We ran SOGGA on the (101) facet of Ti3CoPd2 (P4/mmm) (10.8-Å-thick slab) and found that its work function is 3.79 eV.
We ran r2SCAN on the (10-10) facet of NbV2 (P6_3/mmc) (8.7-Å-thick slab) and found that its work function is 4.04 eV.
When the (100) surface of Pt7Ag5 (P2/m) (11.9 Å film) is calculated with PBEsol, the work function is 5.31 eV.
When the (11-20) facet of La2Pt3NiIn2 (P3m1) (6.9-Å-thick slab) is calculated with optB88-vdW, the work function is 3.23 eV.
We ran r2SCAN on the (11-20) facet of LaZnAsN (R3m) (4.0-Å-thick slab) and found that its work function is 3.97 eV.
When the (100) surface of Ru2CuAl3 (P4/nmm) (10.6 Å film) is calculated with LDA, the work function is 4.89 eV.
When the (110) facet of CaLaCuGa (F-43m) (7.7-Å-thick slab) is calculated with r²SCAN+SOC, the work function is 3.24 eV.
We ran PBEsol on the (100) facet of RhAgTe4 (P2/m) (20.5-Å-thick slab) and found that its work function is 5.00 eV.
We ran HSE06 on the (110) facet of Zr4CN (I4_1md) (5.4-Å-thick slab) and found that its work function is 3.03 eV.
When the (100) facet of Zn2Ga2Al3 (C2/m) (11.4-Å-thick slab) is calculated with r²SCAN+SOC, the work function is 4.29 eV.
When the (110) facet of CoNi2 (C2/c) (10.6-Å-thick slab) is calculated with PBEsol, the work function is 4.67 eV.
We ran LDA on the (11-20) facet of W2TiSiC4 (P3m1) (6.4-Å-thick slab) (remark: doubtful: the cells may differ in a second way, such as a distortion that only some of them made, so their differences needn't come from the stated change) and found that its work function is 4.71 eV.
When the (110) facet of ScAuZnAl (F-43m) (4.5-Å-thick slab) is calculated with r2SCAN, the work function is 4.15 eV.
We ran rev-vdW-DF2 on the (110) surface of Y5Ir4In (P4/mmm) (9.4 Å film) and found that its work function is 3.83 eV.
We ran HSE06 on the (110) surface of Ti5S4 (I4/m) (13.2 Å film) and found that its work function is 3.52 eV.
We ran r²SCAN-L on the (010) surface of ScHfGe4 (Amm2) (7.6 Å film) and found that its work function is 4.41 eV.